- a 4-atom Zn cluster on bare β-Si3N4(0001), unreacted with the surface: PBEsol (remark: the same calculation in r2SCAN+rVV10 missed its lab check; the surface is metastable, as it has a lower form) energy of the heaped or upright form less the flat-lying form 0.41 eV
- the reaction SiH3N(CH3)2* → SiH2N(CH3)2* + H* on Si-terminated C54-TiSi2(111) precovered with 13.2 F per nm², 1.36 nm² cell: r2SCAN+rVV10//rev-vdW-DF2 (remark: the same calculation in rev-vdW-DF2 missed its lab check on clean surfaces' barriers; the surface itself rearranges; the layer rearranges into a lower form than its reference; it may split as it lands; the layer has a lower arrangement that the search missed; the barrier may be too high, as the path starts above the reactants' lowest state; counts from the reactant's rearranged layer; the top may be too high, as its layer is in a higher form than the reactant's; the search may have missed a lower arrangement of the layer; may include a further rebuilding of the surface; the layer is metastable) activation barrier from the adsorbed reactant 1.37 eV
- hafnium zirconate in Pc, monoclinic, pair made of a Ga-on-Hf substitution and an Al-on-Zr substitution, polar orthorhombic phase, Hf and Zr in alternate (001) planes, charge -1, spin 1/2, about C1 symmetry, nucleus: Zr with 7 O at 2.01 to 2.42 Å, 2.42 Å from the atom with the most spin: DD-PBE0 on HSE06 geometries (remark: this charge is never the stable one; the isotropic part is numerically unsure by about 3 MHz; the isotropic part lacks core polarization) isotropic ⁹¹Zr hyperfine coupling a 6.56 MHz
- a-InGaZnO (In:Ga:Zn = 1:4:1), Ga atom (bonded to 6 O at 1.92 to 2.04 Å), quenched sample no. 4, free of defects: r2SCAN with semicore states (remark: such values missed their lab check; a learned potential made the glass) quadrupole coupling C_Q of ⁷¹Ga 11.9 MHz
- a-InGaZnO (In:Ga:Zn = 3:1:2), O atom (bonded to 1 In, 1 Ga and 1 Zn; 2.84 Å from the defect) at an O vacancy holding one H (charge -1; as H on metal; the missing O was bonded to 1 In and 2 Zn; nearest metals Zn at 1.8 Å, Zn at 2.0 Å, In at 2.1 Å, In at 3.3 Å and Ga at 3.4 Å): r²SCAN (remark: such values missed their lab check; a learned potential made the glass; it may ionize in a larger cell; metals trap two of the electrons, and in HSE06 such forms are almost never as stable as charge +1) quadrupole coupling C_Q of ¹⁷O 4.29 MHz, field-gradient asymmetry η 0.84
- bilayer of GaSe-type Ga2SeTe (Se-Ga-Ga-Te from the bottom) in AbbA CbbC stacking, stacking written from the bottom layer up, anion sites capitalized: rev-vdW-DF2 (remark: not checked against measurements) valence band maximum relative to the vacuum above -5.022 eV, conduction band minimum relative to the vacuum above -4.176 eV
- fluorinated monoclinic HfO2(-111), with 18.3 F per nm², one impact of a neutral 25 eV Ne atom, incident along the normal, on a line that passes 1.14 Å from F 1.0 Å above the top and 1.30 Å from Hf 0.5 Å below the top, slab at 0 K: RPBE on r2SCAN geometries (remark: not checked against measurements; one trajectory, not a mean) lasting energy change (of the relaxed slab holding the Ne and whatever left it, at rest, over the untouched slab and the free projectile) 3.14 eV
- interstitial O close to the interfaces between SiO2 and both polar basal faces of 4H-SiC (model 3), 1.0 Å into a-SiO2 from interface 1 (Si-face 4H-SiC(0001)/SiO2), coordinated by 2 Si in charge state 0, by 2 Si in charge state -2: HSE06 (remark: one site in one model; the defect moves or rebonds away from this site) net spin moment (charge state 0) 0.00 μB, length of the O atom's shortest bond, to Si (charge state 0) 1.636 Å, intrinsic atomic orbital (IAO) charge of the O atom (charge state 0) -0.89 e
- atomic Cl adsorbed on Si-terminated NiSi2(111) precovered with 9.5 Cl per nm², 1.15 nm² cell: r2SCAN+rVV10//rev-vdW-DF2 (remark: the same calculation in rev-vdW-DF2 missed its lab check on clean surfaces; the surface itself rearranges) adsorption energy (negative if bound) -2.45 eV, change in adsorption energy from the clean surface (positive if weaker) 1.22 eV
- Ga-Zn-O in the amorphous phase (Ga:Zn at. ratio 1:1), O atom (neighbours Ga at 1.89 Å (which has 4 O), Ga at 1.90 Å (4 O), Ga at 1.99 Å (4 O), Zn at 2.48 Å (4 O); 2.62 Å from the defect) at an O vacancy (charge +2; the missing O was bonded to 1 Ga and 3 Zn; nearest metals Ga at 2.2 Å, Zn at 2.7 Å, Zn at 2.8 Å, Zn at 2.8 Å and Zn at 3.1 Å), broadening of 1 eV, energy axis shifted so the ZnO peak matches experiment: LAK with a full core hole on r2SCAN geometries (remark: such values missed their lab check; a learned potential made the glass; includes a lasting rearrangement of the glass) onset of the O K-edge absorption (where the cross-section reaches 0.25 Mb) 533.15 eV, centroid of the O K-edge absorption (over 528 to 548 eV) 538.24 eV, peak energy of the O K-edge absorption (the only peak) 534.7 eV
- gallium mononitride, pair made of a Mg-on-Ga substitution and a B-on-Ga substitution, charge 0, spin 1/2, about C1 symmetry, nucleus: Ga with 4 N at 1.92 to 1.94 Å, 1.94 Å from the atom with the most spin: DD-PBE0 on HSE06 geometries quadrupole coupling eQVzz/h of ⁶⁹Ga 12.1 MHz, net spin on the atom (in its Voronoi cell) -0.002 electrons
- amorphous In-Ga-Zn oxide (In:Ga:Zn = 4:1:1), O atom (bonded to 2 In and 1 Ga; 3.16 Å from the defect) at an O vacancy (charge 0; the missing O was bonded to 2 In, 1 Ga and 1 Zn; nearest metals Zn at 1.7 Å, Ga at 1.7 Å, In at 2.4 Å, In at 2.4 Å and Ga at 3.3 Å): HSE06 on r2SCAN geometries (remark: such values missed their lab check; a learned potential made the glass) quadrupole coupling C_Q of ¹⁷O 5.50 MHz
- CH3OH* → CH2OH* + H* step on the (0001) facet of Ru precovered with 2.9 TMM per nm², 1.02 nm² cell, tmm: trimethylenemethane: RPBE//rev-vdW-DF2 (remark: it binds differently on the clean surface) energy of the transition state less that on the clean surface, both relative to the gas 1.16 eV
- cleavage of SiCl4* into SiCl3* and Cl* on the (111) face of Ni/Si-terminated NiSi predosed with 1.9 Me-amd per square nanometre, 1.54 nm² cell, Me-amd: N,N'-dimethylacetamidinate: rev-vdW-DF2 (remark: the search may have missed a lower arrangement of the layer; the saddle is mainly another motion than the bond's breaking) Cl-Si distance in the transition state (breaking bond) 2.08 Å, magnitude of the transition state's imaginary frequency (rigid slab) 95 cm-1, net Bader charge on the adsorbate in the transition state -0.34 e, zero-point correction to the forward barrier -0.03 eV
- the gas-phase abstraction MoO2(acac)2 + OH → MoO2(CH3C(O)CHC(CH2)O)(acac) + H2O, acac: acetylacetonate: ωB97X-D3(BJ) Hirshfeld charge on the Mo in the first product 0.92 e, O-H distance (new bond in the second product) 0.96 Å, O-H Mayer bond order (new bond in the second product) 1.00, Hirshfeld charge on the O in the second product -0.33 e
- bare (001)-oriented monoclinic ZrO2 surface, ordered monolayer of the phosphonic acid C18H39O3P (R-PO(OH)2 → RPO3H* + H*, R = octadecyl, H* on a surface anion), Γ = 2.48 molecules nm⁻², 2/cell: rev-vdW-DF2 (remark: protons moved, so the layer isn't quite the equation's product; includes a rearrangement of the surface) number of gauche bonds in the tails 0 per cell, mean number of bonds to the surface 4.5 per molecule, mean bond length from the molecule's O to the surface's Zr 2.30 Å
- gaseous BiO, name: bismuth monoxide: binary-encounter-Bethe (BEB) theory on Hartree-Fock orbitals with an ωB97M-V threshold (remark: this method missed its lab check) peak total electron-impact ionization cross section 6.07 Å²
- amorphous Al2O3 with 7.2 F per nm², surface Al atom (bonded to 2 F and O, and to Cl of the adsorbate; 0.2 Å above the adsorbate-free surface's top heavy atom) beside reacted SiHCl3 (split into Cl2HSi (on O) and Cl (on Al)), coverage 0.90 per nm²: r2SCAN+rVV10 (remark: one small patch, and a learned potential made the glass; the surface is metastable, as it has a lower form; other products may be lower) shortest bond length Al-F 1.65 Å, longest bond length Al-F 1.80 Å, bond length Al-O 1.80 Å, bond length Al-Cl (to the adsorbate) 2.09 Å
- OH-terminated amorphous InGaZnO4 (6.9 OH nm⁻²), N atom (in C4H12HfN2; bonded to 2 C and Hf) of the adsorbed product of the step O-H* + O-Hf(NMe2)3* → (O)2Hf(NMe2)2* + HNMe2 (earlier: Hf(NMe2)4 binds at O-H and loses NMe2 as HNMe2), coverage = 0.86/nm2: r2SCAN on r2SCAN+rVV10 geometries (remark: one small patch, and a learned potential made the glass; the surface is metastable, as it has a lower form; the product may have lower forms) Bader charge of N (ground state) -1.31 e, Bader charge of N (with the core hole, counting its charge) -1.20 e, adsorbate's gain of Bader electrons with the core hole (which overstates the charge transfer) 0.24
- magnesium monoxide, Cr-on-Mg substitution, spin-3/2 center with net charge +1 and approximately cubic (Oh) symmetry: DD-PBE0 on HSE06 geometries net spin on all the Cr atoms 2.86 electrons, net spin on all the Mg atoms 0.01 electrons, net spin on all the O atoms 0.14 electrons
- C_O near the a-Al2O3/a-InGaZnO4 interface, z = 3.5 Å into amorphous InGaZnO4, with z = 0 at interface 2: HISS (remark: one site in one model; shallow levels aren't counted; a nearby site is lower; a lower state of another sort isn't counted; includes a wider rearrangement of the stack) stable charge with the Fermi level at the VBM of amorphous InGaZnO4 6 e, stable charge with the Fermi level at the CBM of amorphous InGaZnO4 4 e
- C on O's site with added F near the interface of amorphous SiO2 on amorphous InGaZnO4, 1.7 Å into the amorphous InGaZnO4 from interface 1: HSE06 (remark: one site in one model; one charge is only metastable; the passivant doesn't stay bonded at the defect; includes a wider rearrangement of the stack; an unsure charge correction; this method missed its lab check) transition level above valence band of amorphous InGaZnO4 (+5/+4) 4.36 eV, transition level above valence band of amorphous InGaZnO4 (+3/+2) 4.56 eV
- anatase TiO2(001) surface hydroxylated with 4.7 singly coordinated (terminal) OH per nm², reaction O-Ti(NEtMe)3* + H2O → O-Ti(NEtMe)2(OH)* + HNEtMe (co-reactant's ligand exchange; following O-H* + Ti(NEtMe)4 → O-Ti(NEtMe)3* + HNEtMe; the grafted Ti is bonded to one O of the surface), surface cell area 1.28 nm²: r2SCAN+rVV10 (remark: the saddle covers only a later part of the step; the starting surface has a lower form) zero-point correction to the activation barrier (from the start of the path) -0.08 eV, zero-point correction to the transition-state energy (relative to the separated reactants) 0.10 eV
- CH3C(CH2)NCHCHN(ads) → CH2C(CH2)NCHCHN(ads) + H(ads) on Al-terminated NiAl(100): harmonic transition-state theory on r2SCAN+rVV10//rev-vdW-DF2 (remark: the same calculation in rev-vdW-DF2 missed its lab check on barriers) log10 of the forward rate constant in s⁻¹ (200 °C) 2.4, log10 of the forward rate constant in s⁻¹ (300 °C) 4.2, log10 of the forward rate constant in s⁻¹ (400 °C) 5.5, log10 of the backward rate constant in s⁻¹ (300 °C, per site at unit coverages) -1.8